{"formula": "Ta in place of Si at the Σ = 5 (310) symmetric tilt grain boundary (tilt axis [001]) in fluorite CoSi2", "case": "solute coverage of one atom per 0.89 nm²", "xc": "RPBE", "remark": "not checked against measurements; the solute relaxes over 1 Å off that site", "minimum segregation energy over all sites, relative to a substitutional site in bulk CoSi2 (negative if bound) [eV]": -1.03}
{"formula": "P substituting for Si at the coincidence interface of Si-terminated CoSi2(111) with N-terminated wurtzite AlN(000-1)", "case": "one solute atom per 1.10 nm², matched at 9:13 surface cells, rotated by 13.9°, AlN strained by 0.7% and 0.7%", "xc": "RPBE", "remark": "not checked against measurements; an idealized interface, with no sites tried inside the AlN", "minimum segregation energy over all sites, relative to a substitutional site in bulk CoSi2 (negative if bound) [eV]": -0.15}
{"formula": "Mn replacing Co at the coincidence interface between the Si-terminated (111) face of CoSi2 and a graphene bilayer", "case": "substituting for Co 2.4 Å from the interface plane, one solute atom per 1.10 nm², matched at 3:7 surface cells, rotated by 10.9°, graphene strained by 0.1% and 0.1%", "xc": "r2SCAN+rVV10", "remark": "not checked against measurements; an idealized interface, with no sites tried inside the graphene", "segregation energy relative to a substitutional site in bulk CoSi2 (negative = favorable segregation) [eV]": -0.45}